Computed values

MS0 predicts that AuAsTe(100) surface (C2/m, no. 12) (thickness t = 17.7 Å) has a work function of 4.66 eV.
AM05 gives Pt₅Ti(100) surface (Cmmm, no. 65) (thickness t = 5.8 Å) a work function of 4.98 eV.
DFT (PBEsol) gives a Cl-on-O substitution (6-fold site) in TaGdNaKO₅ (P4/nmm, no. 129) (on 1 of 20 sublattice sites) a lattice constant a of 5.682 Å, a lattice constant c of 8.412 Å, a mean distance from the doped site to its nearest neighbour of 2.508 Å and a change in volume per atom of 3.895 %.
hybrid DFT (HSE06) predicts that Ni₅Si₂ (P2/m, no. 10) has a density of states within about 0.4 eV of the Fermi level of 0.315 states/eV per atom.
r²SCAN+D3(BJ)-ATM predicts that ZnIr₆Ti₅ (Immm, no. 71) has a density of states within about 0.4 eV of the Fermi level of 0.620 states/eV per atom.
MACE-MPA-0 (machine-learned potential) gives a neutral Ir-on-Cu antisite in Zn₅CuIr₂ (I4/mmm, no. 139) (vs. pure elements, 32 atoms/cell) a defect formation energy of 0.39 eV.
DFT-LDA predicts that Bi₂Mn₂Ca(010) surface (P2₁/m, no. 11) (thickness t = 6.1 Å) (remark: not the ground state) has a work function of 3.52 eV.
DFT (PBEsol) gives Ni₄Rh₃ (I4/mmm, no. 139) a lattice constant a of 2.607 Å, a lattice constant c of 24.46 Å, a density of 10.86 g/cm³, a mean distance to the nearest neighbour of 2.500 Å and a mean distance from Ni to its 12 nearest neighbours of 2.540 Å.
hybrid DFT (HSE06) gives a Cu-on-Mo substitution in Chevrel-phase Mo₃Te₄ (on 1 of 12 sublattice sites) (remark: doubtful: the cell isn't fully relaxed) a theoretical gap between filled and empty levels of 0.000 eV.
DFT (r2SCAN) gives a Co-on-Ir substitution in Al₄Cu₂NiIr (Cmm2, no. 35) (on 1 of 4 sublattice sites) a density of states within about 0.4 eV of the Fermi level of 0.279 states/eV per atom.
DD-PBE0 predicts that a Sb-on-Se substitution in H₂VSeO₅ (P1̄, no. 2) (on 1 of 4 sublattice sites) (remark: doubtful) has a theoretical widest gap near the Fermi level of 1.843 eV.
EAM (force field) predicts that Ti2Co7 (Fmmm) has a volume of 12.6 Å³ per atom.
DFT (PBEsol) gives a (110) slab of Co₂Ir₃W (thickness ≈ 8 Å, indices referred to the ordered cell, Cu substituted for the outermost Co) a net moment of 0.23 μB per atom.
hybrid DFT (HSE06) gives a La-on-Ba substitution in CuScBaTe₃ (Cmcm, no. 63) (on 1 of 6 sublattice sites) a theoretical widest gap near the Fermi level of 0.714 eV and a theoretical gap between filled and empty levels of 0.000 eV.
DFT (r2SCAN) predicts that Al₃Cu₂Sr₄ (C2/m, no. 12) has a volume of 28.3 Å³ per atom.
PET-MAD-S 1.6+D3(BJ) (machine-learned potential) gives Sb₃AsSe₈ (Cm, no. 8) an energy of formation of -0.19 eV per atom.